{"formula": "Ni₂AgSn", "sg": "F4̄3m, cubic", "xc": "PBE", "density [g/cm³]": 9.438, "mean distance to the nearest neighbour [Å]": 2.699, "lattice constant a [Å]": 6.232, "mean distance from the Ag site to its 8 nearest neighbours [Å]": 2.699}
{"formula": "TaVSe₅", "sg": "Pmc2₁, orthorhombic", "xc": "LDA", "net moment [μB/atom]": 0.11}
{"formula": "ScInBN₃", "sg": "P3̄m1, trigonal", "xc": "PBE", "lowest optical phonon at the zone centre (negative if imaginary) [cm⁻¹]": -547.3}
{"formula": "MoTaN2", "sg": "P63/mmc", "xc": "MACE-MPA-0 (machine-learned potential)", "lowest optical phonon at the zone centre (negative if imaginary) [cm⁻¹]": 81.06}
{"formula": "ordered AlP₀.₃₇₅As₀.₆₂₅", "sg": "Cm, monoclinic", "case": "Cm ordered phase, 46% dissimilar pairs", "xc": "r²SCAN", "remark": "doubtful", "mean electron mass [m_e]": 0.33}
{"formula": "Bi₂TeI", "sg": "R3̄m, rhombohedral", "case": "biaxial ε_∥ = -2.4%, (0001) plane", "xc": "PBE+D3", "calculated band gap [eV]": 0.00}
{"formula": "NbWO₄", "sg": "Cmmm, orthorhombic", "case": "(001) biaxial strain, ε_∥ = +1.6%, ε_⊥ = 0", "xc": "PBE", "remark": "doubtful", "energy relative to the unstrained cell [meV/atom]": 10.89}
{"formula": "Ba2SrTi3O9", "sg": "Cmmm", "xc": "rigid-ion Morse (force field)", "remark": "without LO-TO splitting", "top optical phonon [cm-1]": 694}
{"formula": "NiClI", "case": "nanosheet, in-plane ε_xx = ε_yy = +1%", "xc": "LDA+U", "remark": "doubtful", "ionization energy [eV]": 6.35}
{"formula": "low quartz (SiO₂)", "case": "(0001) biaxial strain, ε_∥ = -1.5%, ε_⊥ = 0", "xc": "PBE", "remark": "doubtful", "hole mass (harmonic mean over directions) [m_e]": 3.393}
{"formula": "WMoSe2Te2", "sg": "P3m1", "xc": "PBE+D3(BJ)", "energy of formation [eV/atom]": -0.37}
{"formula": "Rb₂PdAgF₆", "sg": "I4/mmm, tetragonal", "case": "uniaxial [001] strain of -3%, laterally clamped", "xc": "PW91", "calculated band gap [eV]": 0.00}
{"formula": "TiSnS₄", "sg": "P3m1, trigonal", "case": "biaxial ε_∥ = +2%, (0001) plane", "xc": "MACE-MPA-0+D3(BJ) (machine-learned potential)", "volume [Å³/atom]": 21.2}
{"formula": "CuIn₂SnO₆", "sg": "P6̄m2, hexagonal", "case": "at 20 GPa", "xc": "PBEsol", "density of states within about 0.2 eV of the Fermi level [states/eV per atom]": 0.260, "spin polarisation near the Fermi level [%]": 63.24, "largest spin moment on one atom [μB]": 0.480}
{"formula": "PdSb", "sg": "P6₃/mmc, hexagonal", "case": "B4-type starting model", "xc": "PET-OMat-S (machine-learned potential)", "energy of formation [eV/atom]": -0.19}
{"formula": "AgScO₂", "sg": "P3m1, trigonal", "xc": "MACE-MPA-0 (machine-learned potential)", "energy of formation [eV/atom]": -2.06}
{"formula": "ordered Zr₀.₂₅Ti₀.₇₅O₂", "sg": "P2, monoclinic", "case": "+0.8% axial strain in the [001] direction", "xc": "r²SCAN", "hole mass (harmonic mean over directions) [m_e]": 2.167, "energy relative to the unstrained cell [meV/atom]": 0.547, "uniaxial stress, positive in tension [GPa]": 2.039}
{"formula": "Ga2ScInN4", "sg": "P2/m", "xc": "rSCAN", "calculated smallest direct gap [eV]": 1.385}
{"formula": "ordered Cd₀.₅Hg₀.₂₅Zn₀.₂₅Se", "sg": "P3m1, trigonal", "xc": "SevenNet-0 (machine-learned potential)", "shear modulus (Hill average) [GPa]": 13.31, "Young's modulus (Hill average) [GPa]": 36.37, "elastic constant C11 [GPa]": 62.96, "elastic constant C12 [GPa]": 38.58, "elastic constant C13 [GPa]": 32.18, "elastic constant C33 [GPa]": 77.15}
{"formula": "CuAlSiSe₄", "sg": "I4̄, tetragonal", "case": "biaxial ε_∥ = +1.5%, (001) plane", "xc": "PBE", "strain normal to the (001) plane [%]": -1.426}
{"formula": "La₂CoZrO₆", "sg": "Fm3̄m, cubic", "xc": "MACE-MPA-0 (machine-learned potential)", "remark": "not the ground state", "volume [Å³/atom]": 13.3}
{"formula": "Co₂CuAl₂", "sg": "P3m1, trigonal", "xc": "PBEsol", "volume [Å³/atom]": 12.8}
{"formula": "EuCuCd₄", "sg": "P6̄2m, hexagonal", "xc": "PBE+U", "largest spin moment on one atom [μB]": 6.760}
{"formula": "HfTiSi4", "sg": "F222", "xc": "PBE", "volume [Å³/atom]": 15.3}
{"formula": "EuNb₂O₆", "sg": "P4/mmm, tetragonal", "case": "-1% axial strain in the [001] direction", "xc": "PBEsol", "lattice constant a [Å]": 3.928, "lattice constant c [Å]": 7.845, "density [g/cm³]": 5.950, "mean distance to the nearest neighbour [Å]": 2.032, "shortest distance from Nb to its first shell of neighbours [Å]": 1.899, "longest distance from Nb to its first shell of neighbours [Å]": 2.024}
{"formula": "Ge₇Si₅", "sg": "P3m1, trigonal", "case": "biaxial ε_∥ = +3%, (101̄0) plane", "xc": "PBEsol", "energy relative to the unstrained cell [meV/atom]": 19.72, "mean in-plane stress, positive in tension [GPa]": 4.737}
{"formula": "BaPbZr₂O₆", "sg": "Cm, monoclinic", "xc": "HSE06@PBE", "calculated smallest direct gap [eV]": 5.128}
{"formula": "ordered NiGe₀.₅Si₀.₅", "sg": "Pmn2₁, orthorhombic", "xc": "PBEsol", "volume [Å³/atom]": 12.5}
{"formula": "ordered AlP₀.₂₅Sb₀.₇₅", "sg": "Pmm2, orthorhombic", "xc": "r²SCAN", "calculated smallest direct gap [eV]": 0.974}
{"formula": "MgZnSe2", "sg": "Cm", "xc": "HSE06@PBE", "calculated smallest direct gap [eV]": 2.962}
{"formula": "MoReS4", "sg": "P-6m2", "xc": "PET-OMat-S (machine-learned potential)", "remark": "doubtful: it includes the strain energy of another functional's geometry", "energy of formation [eV/atom]": -0.58}
{"formula": "LiSmCrO₄", "sg": "C2, monoclinic", "xc": "PBE+U", "volume [Å³/atom]": 12.1}